Computed values

Bi₅SnLa₈(101) [I-4, No. 82], top layer LaBi, then 2 La by r2SCAN+rVV10 -> electron work function 3.06 eV
Pt3B [Imm2], (011) surface, ending in Pt over Pt and B by r²SCAN -> electron work function 5.34 eV
AlMg₄Sc₃(013) [Immm, No. 71], top layer Sc, then Mg by r²SCAN -> electron work function 3.20 eV
BaPtTaO6 [P312], (10-11) surface, ending in 2 O over Ta by r²SCAN -> electron work function 6.10 eV
Ir₃Si₂(10-10) [P-3m1, No. 164], top layer a half-occupied layer of Ir, then IrSi by r²SCAN -> electron work function 4.86 eV
PtRh₂Ti₃(110) [Cmmm, No. 65], top layer Rh, then Ti and Pt by r²SCAN -> electron work function 3.99 eV
Sc2AsSe [P63/mmc], (10-10) surface, ending in Se (out of Sc2Se) over 2 Sc (out of Sc2Se) and 2 As by r²SCAN -> electron work function 3.66 eV
PtBaSi(111) [P2₁3, No. 198], top layer a half-occupied layer of Ba, then Pt by r²SCAN -> electron work function 3.32 eV
AlSrGe(10-10) [P-6m2, No. 187], top layer Sr, then Ge by r²SCAN -> electron work function 1.83 eV
Zn₄Ba₃Si₂(20-1) [C2/m, No. 12], top layer a half-occupied layer of Zn, then Ba by r²SCAN -> electron work function 2.69 eV
NiSc₃Y₃Te₂(10-10) [P-62m, No. 189], top layer Y, then Te by r²SCAN -> electron work function 3.04 eV
RuMnV₂(100) [P4/mmm, No. 123], top layer MnRu, then 2 V by r²SCAN -> electron work function 3.97 eV